Within DFT (LDA), the intermetallic Mo$_{4}$Cr$_{3}$ (100) surface in I4/mmm, #139 (4.5-Å-thick slab) (remark: doubtful: it includes the strain energy of another functional's geometry) is found to have a surface energy γ of 3.61 J m⁻². the Hf$_{3}$Zr$_{2}$CN$_{4}$ (110) surface in I4/mmm, #139 (4.5-Å-thick slab) was studied in DFT (PBEsol), where its surface energy γ equals 1.81 J m⁻². the intermetallic MnCoGa (110) surface in I4mm, #107 (10.4-Å-thick slab) was studied in hybrid DFT (HSE06) (remark: doubtful: it includes the strain energy of another functional's geometry), where its surface energy γ equals 1.36 J m⁻². The (110) surface of TaAu2Cu in P4/mmm (6.2 Å film) was studied in PET-OMat-S (machine-learned potential), where its surface energy γ equals 1.51 J m⁻². The (100) surface of NiAg2Al4 in I4mm (5.7 Å film) was studied in PET-OMat-S (machine-learned potential) (remark: doubtful: the cells may differ in a second way, such as a distortion that only some of them made, so their differences needn't come from the stated change), where its surface energy γ equals 0.86 J m⁻². the intermetallic MgZr$_{3}$Co$_{2}$ (110) surface in P4/mmm, #123 (4.3-Å-thick slab) was studied in PET-OMat-S (machine-learned potential), where its surface energy γ equals 1.06 J m⁻². the intermetallic RhPd$_{3}$ (100) surface in I4/mmm, #139 (3.9-Å-thick slab) was studied in DFT (PBEsol), where its surface energy γ equals 2.08 J m⁻². the intermetallic Sc$_{3}$Ir$_{2}$Zn (101) surface in P4/mmm, #123 (6.1-Å-thick slab) was studied in DFT (LDA) (remark: doubtful: it includes the strain energy of another functional's geometry), where its surface energy γ equals 2.20 J m⁻². Within r²SCAN+SOC, the intermetallic RhPt (110) surface in I4$_{1}$/amd, #141 (6.8-Å-thick slab) is found to have a surface energy γ of 2.30 J m⁻². the Mo3RbSe3 (0001) surface in P63/m (6.7 Å thin film) was studied in DFT (LDA) (remark: doubtful: it includes the strain energy of another functional's geometry), where its surface energy γ equals 1.03 J m⁻². The (100) surface of calcium silver tin sulfide (CaAg$_{2}$SnS$_{4}$) in I$\bar{4}$2m, #121 (12.2-Å-thick slab) was studied in DFT (PBEsol), where its surface energy γ equals 0.64 J m⁻². the half-Heusler ZrPdGe (110) surface (10.8-Å-thick slab) was studied in DFT (PBEsol), where its surface energy γ equals 2.08 J m⁻². Within DFT (LDA), the (010) surface of indium aluminum fluoride (In$_{2}$AlF$_{6}$) in C2/m, #12 (3.6-Å-thick slab) (remark: doubtful: it includes the strain energy of another functional's geometry) is found to have a surface energy γ of 0.40 J m⁻². The (010) surface of barium selenide (Ba$_{2}$Se$_{3}$) in Cmc2$_{1}$, #36 (13.2-Å-thick slab) was studied in DFT (PBEsol), where its surface energy γ equals 0.41 J m⁻². Within DFT (PBEsol), the (0001) surface of lithium arsenide (Li$_{3}$As) in P6$_{3}$/mmc, #194 (3.9-Å-thick slab) is found to have a surface energy γ of 0.51 J m⁻². Within hybrid DFT (HSE06), the intermetallic NbNi$_{4}$Al$_{5}$ (110) surface in P4/mmm, #123 (8.1-Å-thick slab) (remark: doubtful: it includes the strain energy of another functional's geometry) is found to have a surface energy γ of 1.86 J m⁻². Within r²SCAN+rVV10, the (11$\bar{2}$0) surface of scandium selenide (ScSe) in P$\bar{6}$m2, #187 (9.0-Å-thick slab) is found to have a surface energy γ of 1.00 J m⁻². Within DFT (PBEsol), the intermetallic RhNi$_{4}$ (101) surface in I4/mmm, #139 (10.0-Å-thick slab) is found to have a surface energy γ of 2.58 J m⁻². Within PET-OMat-S (machine-learned potential), the intermetallic TiPt$_{2}$CuAl$_{2}$ (110) surface in P2/m, #10 (11.3-Å-thick slab) is found to have a surface energy γ of 0.65 J m⁻². Within r²SCAN+D3(BJ), the (10-11) surface of SrTiO3 in R-3 (13.3 Å film) is found to have a surface energy γ of 1.02 J m⁻². Within HSE12s, the intermetallic TiNi$_{2}$Al$_{5}$ (100) surface in I4/mmm, #139 (7.8-Å-thick slab) (remark: doubtful: it includes the strain energy of another functional's geometry) is found to have a surface energy γ of 1.93 J m⁻². The (10$\bar{1}$0) surface of indium bismuth oxide (InBiO$_{2}$) in P6$_{3}$/mmc, #194 (5.8-Å-thick slab) was studied in DFT (r2SCAN), where its surface energy γ equals 0.67 J m⁻². the intermetallic Sc$_{2}$Zn$_{3}$Al (10$\bar{1}$0) surface in P6$_{3}$/mmc, #194 (13.6-Å-thick slab) was studied in DFT (r2SCAN), where its surface energy γ equals 1.44 J m⁻². Within BLYP, the hexagonal LaH$_{3}$O$_{3}$ (0001) surface (9.5-Å-thick slab) (remark: doubtful: it includes the strain energy of another functional's geometry) is found to have a surface energy γ of 0.52 J m⁻².